Calculated properties

Compound, Symmetry, System, Functional, Remark, Surface energy [J/m2]
MgZr2TiBi2, Immm, "(100) facet, 4.2 Å slab", LDA, doubtful: it includes the strain energy of another functional's geometry, 1.27
corundum-type dititanium trioxide, R-3c, "(0001) facet, 6.9 Å slab", PBE, doubtful: it includes the strain energy of another functional's geometry, 1.61
cubic K2SiF6, Fm-3m, "(110) surface, 8.6 Å film", PBE, doubtful: it includes the strain energy of another functional's geometry, 0.35
HfTiO4, P21212, "(010) surface, 7.6 Å film", MACE-MPA-0+D3(BJ) (machine-learned potential), -, 1.48
L10 NiFe, P4/mmm, "(110) surface, 3.5 Å film", LDA, doubtful: it includes the strain energy of another functional's geometry, 3.22
Ti3GaAl2, P2/m, "(001) surface, 6.9 Å film", LDA, doubtful: it includes the strain energy of another functional's geometry, 1.96
Al2Cu, C2/m, "(100) facet, 20.1 Å slab", PBEsol+D3, doubtful: it includes the strain energy of another functional's geometry, 1.37
GaInO3, R-3, "(0001) facet, 18.8 Å slab", PBE+D4, doubtful: it includes the strain energy of another functional's geometry, 1.43